Q: What does LDA give for MgHfSb (#129)?
A: The near-Fermi-level density of states (DOS, window half-width ≈ 0.2 eV) is 0.273 states/eV per atom.

Task: estimate the GGA-PBEsol result for SrAg2SnSi (I4mm) (on the lattice of SrMg2SnSi) (remark: doubtful).
Answer: near-Fermi-level density of states (DOS, window half-width ≈ 0.2 eV) 0.381 states/eV per atom

Task: estimate the WC result for TaWRu (#38) (remark: doubtful: it includes the strain energy of another functional's geometry).
Answer: formation energy -0.05 eV atom⁻¹

Task: estimate the BEEF-vdW result for Zn2Ga2S5 (#164).
Answer: formation energy -0.68 eV atom⁻¹

Q: What does HSE06 give for Pb5SSe3Te (I4mm) (-1.5% uniaxial strain along [001])?
A: The average transverse strain is 0.176 %.

Q: What does HSE06 give for Pd2In3 (#164)?
A: The volume is 20.0 Å³ per atom.

Q: What does r²SCAN give for ZrTi2Pt3Si3 (#156) (ε_biax = -1% in the (0001) plane)?
A: The volume is 17.4 Å³ per atom.

Q: What does HSE06 give for Ca3SeC3 (P-6m2) (+2% biaxial strain in the (0001) plane)?
A: The computed band gap is 2.00 eV.

Task: estimate the r²SCAN result for B3As2Sb (I-4m2) (+1% biaxial strain in the (001) plane).
Answer: lattice strain perpendicular to the (001) planes -0.507 %

Task: estimate the LAK result for Ga3AsBi2 (#119) (cell parameters taken from Ga3AsSb2).
Answer: computed band gap 0.00 eV

Task: estimate the vdW-DF-cx result for Cd5SSe4 (I-4).
Answer: hole effective mass mh* harmonically averaged over directions 0.184 m_e

Task: estimate the optPBE-vdW result for SrRh2B2N (#139).
Answer: elastic stiffness coefficient c33 309.8 GPa, elastic stiffness coefficient c44 71.53 GPa, isotropic Poisson ratio (VRH) 0.324, longitudinal wave velocity of the polycrystalline aggregate 6.059 km s⁻¹, polycrystalline shear wave velocity 3.094 km s⁻¹ and Debye temperature from elastic constants 440.3 K

Q: What does GGA-PBEsol give for Bi3FeO (#221) (cell parameters taken from Bi3GaO) (remark: without LO-TO splitting)?
A: The ω_max(Γ) is 164 cm-1.

Q: What does HSE06 give for CaSc2Te3 (#164) (remark: without LO-TO splitting)?
A: The ω_max(Γ) is 216 cm-1.

Q: What does r²SCAN give for TaRu2Ag (#119)?
A: The formation energy is 0.17 eV atom⁻¹.

Task: estimate the HSE06 result for Au2AgZn (#12).
Answer: lowest zone-centre optic mode frequency (negative when imaginary) 66.76 cm-1

Task: estimate the LDA result for Sr3SSe2 (#71).
Answer: computed direct gap Eg,dir 2.566 eV

Q: What does GGA-PBEsol give for Sc2PSe (#123)?
A: The bulk modulus K is 100 GPa.

Task: estimate the AM05 result for SnSi4O9 (#5) (remark: doubtful: it includes the strain energy of another functional's geometry).
Answer: formation energy -2.44 eV atom⁻¹

Task: estimate the MACE-MPA-0+D3(BJ) (machine-learned potential) result for MgNbVO2F8 (#8) (remark: doubtful: it relaxed to a cell whose proportions differ from the given one's by over 8%).
Answer: volume 16.6 Å³ per atom

Q: What does TM give for Ti3Rh2Ag (#123)?
A: The magnetic moment per atom is 0.23 μ_B/atom.

Q: What does r²SCAN+rVV10 give for B1 GaSb?
A: The near-Fermi-level density of states (DOS, window half-width ≈ 0.2 eV) is 0.547 states/eV per atom and the mean Fermi speed is 11.66 10⁵ m/s.

Q: What does SevenNet-l3i5 (machine-learned potential) give for Sc3Al4Ge2 (P-62m)?
A: The bulk modulus K is 81 GPa.

Q: What does r²SCAN give for ScGa4N5 (I-4m2)?
A: The conduction-band effective mass is 0.22 m_e.

Task: estimate the GW (G₀W₀@HSE06) result for O (#136).
Answer: computed band gap 8.99 eV

Q: What does GGA-PBEsol give for Y3ScCu4 (#123)?
A: The volume is 19.2 Å³ per atom.

Task: estimate the LDA result for Sc3SbSe2 (#71) (under 0.5 GPa pressure).
Answer: lowest zone-centre optic mode frequency (negative when imaginary) 72.72 cm-1

Q: What does GGA-PBEsol give for Mg3CdO4 (Imm2)?
A: The volume is 12.2 Å³ per atom.

Q: What does AM05 give for Si5C3Ge2 (#119)?
A: The near-Fermi-level density of states (DOS, window half-width ≈ 0.2 eV) is 0.158 states/eV per atom.

Task: estimate the HISS result for Ca2RhNiZn (Imm2) (at 9 GPa).
Answer: volume 17.8 Å³ per atom

Q: What does GGA-PBEsol give for Hf2S (#164)?
A: The formation energy is -1.10 eV atom⁻¹.

Q: What does TM give for BaRh2Sb2 (#139)?
A: The near-Fermi-level density of states (DOS, window half-width ≈ 0.2 eV) is 0.703 states/eV per atom.